Simulation summary

When conduction-band electrons in BaSr₅O₆ [C2/m, #12] is calculated with HSE06+SOC, the Seebeck coefficient at 300 K (doping 1e+18 per cm³) is -515 μV/K, the Seebeck coefficient at 300 K (doping 1e+19 per cm³) is -319 μV/K, the Seebeck coefficient at 300 K (doping 1e+20 per cm³) is -140 μV/K and the Seebeck coefficient at 300 K (doping 1e+21 per cm³) is -36 μV/K.
When p-type carriers in half-Heusler zirconium nickel tin is calculated with r²SCAN+SOC (remark: The undoped crystal's own electrons and holes change the coefficient by 10 μV/K or more up to 10¹⁸ per cm³ at 600 K and up to 10²⁰ at 900 K, and the second set's often at heavier doping and lower temperature too. Those values, of which some even have their sign reversed, hang on the gap, and on giving electrons and holes the same relaxation time. HSE06 gives these bands a gap of 0.58 eV), the Seebeck coefficient at 300 K (doping 1e+18 per cm³) is 630 μV/K, the Seebeck coefficient at 300 K (doping 1e+19 per cm³) is 432 μV/K, the Seebeck coefficient at 300 K (doping 1e+20 per cm³) is 237 μV/K and the Seebeck coefficient at 300 K (doping 1e+21 per cm³) is 73 μV/K.
When p-type carriers in Ca₃PbH₂ [Cmcm, #63] is calculated with r²SCAN+SOC (remark: The undoped crystal's own electrons and holes change the coefficient by 10 μV/K or more up to 10¹⁸ per cm³ at 300 K, up to 10¹⁹ at 600 K and up to 10²⁰ at 900 K, and the second set's often at heavier doping and lower temperature too. Those values, of which some even have their sign reversed, hang on the gap, and on giving electrons and holes the same relaxation time. r2SCAN usually makes a gap too narrow. HSE06 gives these bands a gap of 0.26 eV), the Seebeck coefficient at 300 K (doping 1e+18 per cm³) is 223 μV/K, the Seebeck coefficient at 300 K (doping 1e+19 per cm³) is 220 μV/K, the Seebeck coefficient at 300 K (doping 1e+20 per cm³) is 76 μV/K and the Seebeck coefficient at 300 K (doping 1e+21 per cm³) is 53 μV/K.
When conduction-band electrons in Pd₂OF₂ [I4₁/amd, #141] is calculated with r²SCAN+SOC (remark: The undoped crystal's own electrons and holes change the coefficient by 10 μV/K or more up to 10¹⁸ per cm³ at 900 K, and the second set's often at heavier doping and lower temperature too. Those values hang on the gap, and on giving electrons and holes the same relaxation time. r2SCAN usually makes a gap too narrow. HSE06 gives these bands a gap of 2.87 eV), the Seebeck coefficient at 300 K (doping 1e+18 per cm³) is -715 μV/K, the Seebeck coefficient at 300 K (doping 1e+19 per cm³) is -517 μV/K, the Seebeck coefficient at 300 K (doping 1e+20 per cm³) is -318 μV/K and the Seebeck coefficient at 300 K (doping 1e+21 per cm³) is -118 μV/K.
We ran r²SCAN+SOC on electrons in Ba2ZnBiAs [P21/m] (remark: The undoped crystal's own electrons and holes change the coefficient by 10 μV/K or more up to 10¹⁹ per cm³ at 600 K and up to 10²⁰ at 900 K, and the second set's often at heavier doping and lower temperature too. Those values, of which some even have their sign reversed, hang on the gap, and on giving electrons and holes the same relaxation time. r2SCAN usually makes a gap too narrow. HSE06 gives these bands a gap of 0.57 eV) and found that its Seebeck coefficient at 300 K (doping 1e+18 per cm³) is -561 μV/K, its Seebeck coefficient at 300 K (doping 1e+19 per cm³) is -365 μV/K, its Seebeck coefficient at 300 K (doping 1e+20 per cm³) is -183 μV/K and its Seebeck coefficient at 300 K (doping 1e+21 per cm³) is -52 μV/K.
When conduction-band electrons in V₂O₃(SeO₄)₂ [C2/c, #15] is calculated with r²SCAN+SOC, the Seebeck coefficient at 300 K (doping 1e+18 per cm³) is -639 μV/K, the Seebeck coefficient at 300 K (doping 1e+19 per cm³) is -441 μV/K, the Seebeck coefficient at 300 K (doping 1e+20 per cm³) is -250 μV/K and the Seebeck coefficient at 300 K (doping 1e+21 per cm³) is -96 μV/K.
We ran r²SCAN+SOC on conduction-band electrons in ErH₃ (erbium trihydride) [P3̄c1, #165] (remark: The undoped crystal's own electrons and holes change the coefficient by 10 μV/K or more up to 10¹⁹ per cm³ at 300 K, up to 10²⁰ at 600 K and up to 10²⁰ at 900 K, and the second set's often at heavier doping and lower temperature too. Those values, of which some even have their sign reversed, hang on the gap, and on giving electrons and holes the same relaxation time. r2SCAN can close a real gap. In the DFT code and without spin-orbit coupling, HSE06 gives these bands a gap of 0.15 eV) and found that its Seebeck coefficient at 300 K (doping 1e+18 per cm³) is 4 μV/K, its Seebeck coefficient at 300 K (doping 1e+19 per cm³) is -18 μV/K and its Seebeck coefficient at 300 K (doping 1e+20 per cm³) is -56 μV/K.
We ran HSE06+SOC on p-type carriers in Mg₃Hf₂TiN₆ [C2/m, #12] and found that its Seebeck coefficient at 300 K (doping 1e+18 per cm³) is 463 μV/K, its Seebeck coefficient at 300 K (doping 1e+19 per cm³) is 275 μV/K, its Seebeck coefficient at 300 K (doping 1e+20 per cm³) is 141 μV/K and its Seebeck coefficient at 300 K (doping 1e+21 per cm³) is 73 μV/K.